{"compound": "methylated amorphous SiO2 with 2.8 Si-CH3/nm² and 1.4 OH/nm² (model of SiOCH)", "system": "reaction [C7H5O2]* + Ru(tmm)(CO)3 → [C7H5O2]Ru(tmm)(CO)2* + CO (Ru(tmm)(CO)3 = tricarbonyl(trimethylenemethane)ruthenium) at a full inhibitor layer of benzoic acid (bound by PhCOOH + OH* → C7H5O2* + H2O; 0.7 per nm²), 1.45 nm² cell, gas at 10 Pa", "method": "transition-state theory on optB88-vdW//r2SCAN+rVV10", "remark": "not checked against measurements; an unconfirmed saddle; one patch of a glass that a learned potential made; the slab may have a lower form; with estimated vibrations", "log10 of the net rate per site in s⁻¹, ignoring competing reactions (150 °C)": -13.6, "log10 of the net rate per site in s⁻¹, ignoring competing reactions (250 °C)": -11.1, "log10 of the net rate per site in s⁻¹, ignoring competing reactions (350 °C)": -9.4}